First-principles data

Compound  Space group  Case  Method  Result
Mg3H4O5  P-3m1, #164  -2% strain applied along the [1-100] axis  rev-vdW-DF2  hole mass (harmonic mean over directions) 1.273 m_e; energy relative to the unstrained cell 1.986 meV/atom; uniaxial stress, positive in tension -3.443 GPa
ordered Mg0.5Hg0.5Se  P3m1, #156  -2.25% strain applied along the [1-100] axis  vdW-DF-cx  volume 28 Å³ per atom